Simulation summary

With harmonic transition-state theory on r2SCAN+rVV10//rev-vdW-DF2, we obtain for the elementary step HN(CH3)2* + * → N(CH3)2* + H* on Mo(110) (remark: the same calculation in rev-vdW-DF2 missed its lab check on barriers) a log10 of the forward rate coefficient in s⁻¹ at 200 °C of 5.7, a log10 of the forward rate coefficient in s⁻¹ at 300 °C of 7.0, a log10 of the forward rate coefficient in s⁻¹ at 400 °C of 7.9, a common logarithm of the rate constant of the back reaction in s⁻¹ per site, at 300 °C and unit coverages of -1.4 and a reactive sticking coefficient at 300 °C (log10) of 0.0. With harmonic transition-state theory on RPBE//rev-vdW-DF2, we obtain for the elementary step CHCHCCH2O* + O* → CHCHCCHO* + OH* on Ru(10-15) a log10 of the site-normalized forward rate constant in s⁻¹ at unit coverages, 200 °C of -3.9, a log10 of the site-normalized forward rate constant in s⁻¹ at unit coverages, 300 °C of -0.9, a log10 of the site-normalized forward rate constant in s⁻¹ at unit coverages, 400 °C of 1.3 and a common logarithm of the rate constant of the back reaction in s⁻¹ per site, at 300 °C and unit coverages of -2.3. With harmonic transition-state theory on rev-vdW-DF2, we obtain for scission of a ring bond in cyclo[CCCH(O)CHCHCH]*, yielding CHCHCHCCCHO*, on Rh(211) (remark: this method missed its lab check on barriers) a log10 of the forward rate coefficient in s⁻¹ at 200 °C of 4.8, a log10 of the forward rate coefficient in s⁻¹ at 300 °C of 6.4, a log10 of the forward rate coefficient in s⁻¹ at 400 °C of 7.5 and a log10(k_rev/s⁻¹) at 300 °C of 3.3. With harmonic transition-state theory on RPBE//rev-vdW-DF2, we obtain for the elementary step CCHCH2CCCH2CH2CO* + * → CCHCHCCCH2CH2CO* + H* on Ir(211) a log10 of the forward rate coefficient in s⁻¹ at 200 °C of 5.0, a log10 of the forward rate coefficient in s⁻¹ at 300 °C of 6.3, a log10 of the forward rate coefficient in s⁻¹ at 400 °C of 7.3 and a common logarithm of the rate constant of the back reaction in s⁻¹ per site, at 300 °C and unit coverages of -0.9.